First-principles data

Q: What does r²SCAN+D3(BJ) give for a two-dimensional crystal of 1T-NbTe$_{2}$ (1 ML)?
A: The density of states N(E) averaged over approximately E$_{F}$ ± 0.2 eV is 0.721 states/eV per atom.

Task: estimate the r²SCAN result for the (100) surface of Nb3WMo2 (Cmmm) (4.5 Å film).
Answer: density of states N(E) averaged over approximately E$_{F}$ ± 0.2 eV 1.194 states/eV per atom

Task: estimate the HSE result for the Rh$_{5}$Al (100) surface (Cmmm, No. 65) (film 11.3 angstroms in thickness).
Answer: density of states N(E) averaged over approximately E$_{F}$ ± 0.2 eV 0.828 states/eV per atom

Q: What does HSE give for the (110) surface of Sc3Pd2Zn (P4/mmm) (4.7 Å film) (remark: doubtful)?
A: The density of states N(E) averaged over approximately E$_{F}$ ± 0.2 eV is 0.557 states/eV per atom.

Q: What does r²SCAN give for the AuIn$_{4}$Sb (11$\bar{2}$0) surface (R$\bar{3}$m, No. 166) (film 4.6 angstroms in thickness) (remark: doubtful)?
A: The density of states N(E) averaged over approximately E$_{F}$ ± 0.2 eV is 0.395 states/eV per atom.

Task: estimate the HSE12s result for the VMoN$_{2}$ (11$\bar{2}$0) surface (P$\bar{6}$m2, No. 187) (film 4.2 angstroms in thickness).
Answer: density of states N(E) averaged over approximately E$_{F}$ ± 0.2 eV 0.452 states/eV per atom

Q: What does HSE give for a (110)-oriented film of Ti$_{4}$IrCu (thickness ≈ 8 Å, Ag substituted for the outermost Cu)?
A: The density of states N(E) averaged over approximately E$_{F}$ ± 0.2 eV is 0.536 states/eV per atom, the spin polarisation in the vicinity of the Fermi level is 2.65 % and the largest local spin magnetic moment μ$_{spin}$ is 1.315 μB.

Task: estimate the r²SCAN+SOC result for Sr$_{2}$Pt$_{2}$InSn$_{3}$ (Cm, No. 8).
Answer: density of states N(E) averaged over approximately E$_{F}$ ± 0.2 eV 0.367 states/eV per atom

Q: What does r²SCAN give for the Fe$_{7}$Si (100) surface (I4/mmm, No. 139) (film 5.9 angstroms in thickness)?
A: The density of states N(E) averaged over approximately E$_{F}$ ± 0.2 eV is 0.622 states/eV per atom, the spin polarisation in the vicinity of the Fermi level is -39.12 % and the largest local spin magnetic moment μ$_{spin}$ is 2.764 μB.

Q: What does r²SCAN+D3(BJ)-ATM give for the V$_{4}$InAlC$_{2}$ (11$\bar{2}$0) surface (P$\bar{6}$m2, No. 187) (film 5.9 angstroms in thickness)?
A: The density of states N(E) averaged over approximately E$_{F}$ ± 0.2 eV is 0.534 states/eV per atom.

Task: estimate the r²SCAN+rVV10 result for the Pt$_{3}$Al (311) surface (Pm$\bar{3}$m, No. 221) (film 4.7 angstroms in thickness).
Answer: density of states N(E) averaged over approximately E$_{F}$ ± 0.2 eV 0.572 states/eV per atom

Q: What does GGA-PBEsol give for the (100) surface of TaNb3C2 (Pmn21) (9.2 Å film)?
A: The density of states N(E) averaged over approximately E$_{F}$ ± 0.2 eV is 0.584 states/eV per atom.